Computed values

Br6 Cs1 Sb1 Sr1(11-20) surface (P312, trigonal), 15.2 Å thin film by vdW-DF2 (remark: doubtful: it includes the strain energy of another functional's geometry) -> surface energy γ 0.18 J m⁻²
BaMgPt2Zn (I-4m2), neutral Mg vacancy, 25-atom cell, from the pure elements by r2SCAN -> energy of formation 1.80 eV
Hf1 Mg1 Rh4 Zn2 (P4/mmm, tetragonal), neutral Hf-on-Rh antisite defect (Hf_Rh), 32-atom supercell, elemental reference states by PBEsol -> energy of formation 1.49 eV
Ca1 Ir1 Ta1(100) surface (P4/nmm, tetragonal), 6.7 Å thin film by r2SCAN -> average nearest-neighbor distance 2.731 Å, distance between the top and bottom atomic planes of the slab 4.393 Å, shortest interatomic contact 2.433 Å
TaRuPtPd (Pmmm), neutral Ta vacancy, 32-atom cell by HSE06 -> N(E) within ~0.4 eV of E_F 0.543 states/eV per atom
Fe1 Ru5 Si3 Ti3 (Imm2, orthorhombic) by r2SCAN -> heat of formation -0.88 eV atom⁻¹
RuRh4Pt7 (P-3m1), Cu substituting for Pt (site 1 of 4), 14.3% Cu by r2SCAN -> N(E) within ~0.4 eV of E_F 1.398 states/eV per atom
Ta4Fe15NiRh4 (R3m) by LDA -> N(E) within ~0.4 eV of E_F 1.142 states/eV per atom, spin polarisation of the electronic states near the Fermi level 0.10 %, maximum local spin moment 1.687 μ_B
Mg1 O2 Zn1 (P3m1, trigonal) by r2SCAN -> cell length a 3.263 Å, unit-cell parameter c 5.127 Å
WS3 (P4/nmm) by r2SCAN -> C11 104.8 GPa, C12 48.86 GPa, C13 5.13 GPa, C33 12.44 GPa, C44 0.11 GPa
V1 W7 (P4/mmm, tetragonal) by HSE06 -> N(E) within ~0.4 eV of E_F 0.303 states/eV per atom
Co1 Nb5(010) surface (Cmmm, orthorhombic), 13.3 Å thin film by PBEsol -> WF 4.60 eV
Ni1 P1 Ti1(001) surface (Pnma, orthorhombic), 6.9 Å thin film by SevenNet-l3i5 (machine-learned potential) -> surface energy γ 1.82 J m⁻²
Ag1 Mg1 Pd1 Pt1 (Pmmm, orthorhombic), neutral Mg vacancy (V_Mg), 32-site supercell by r²SCAN-L -> N(E) within ~0.4 eV of E_F 0.456 states/eV per atom
As1 Ni5 Zn2(100) surface (I4/mmm, tetragonal), 9.0 Å thin film by LDA -> WF 4.84 eV
Ag1 Al8 Ni6 Pt1 (Cmmm, orthorhombic), neutral Ni vacancy (V_Ni) (site 3 of 3), 32-site supercell by PBEsol -> N(E) within ~0.4 eV of E_F 0.374 states/eV per atom